## Ga5InSb6 in R3, rhombohedral, +2% biaxial strain in the (0001) plane, other dimensions held
DFT-r2SCAN results
lowest optical phonon at the zone centre (negative if imaginary): 40.83 cm⁻¹

## CoEuMnP2 in I-4m2, tetragonal
DFT-r2SCAN results
remark: doubtful: it relaxed to a cell whose proportions differ from the given one's by over 8%
lowest optical phonon at the zone centre (negative if imaginary): 89.49 cm⁻¹

## Ga2Ge3InLa3Y3 in C2, monoclinic
DFT-PBEsol results
lowest optical phonon at the zone centre (negative if imaginary): 64.62 cm⁻¹

## Pt2AgAu in P2/m, +2% biaxial strain in the (001) plane, other dimensions held
DFT-r2SCAN results
lowest optical phonon at the zone centre (negative if imaginary): 64.20 cm⁻¹

## Ag2Al3HfNiTi2 in Amm2, orthorhombic
DFT-PBEsol results
lowest optical phonon at the zone centre (negative if imaginary): 97.00 cm⁻¹

## GeMn2S4 in I-42m, tetragonal, on the lattice of Mn2GeSe4
DFT-r2SCAN results
remark: doubtful: it relaxed to a cell whose proportions differ from the given one's by over 8%
lowest optical phonon at the zone centre (negative if imaginary): 93.15 cm⁻¹

## CuNiSi2Zr in I-4m2, tetragonal
DFT-r2SCAN results
lowest optical phonon at the zone centre (negative if imaginary): 163.3 cm⁻¹

## AgSn2Te3 in Immm, +1% uniaxial strain along [010]
DFT-HSE06 results
lowest optical phonon at the zone centre (negative if imaginary): 27.93 cm⁻¹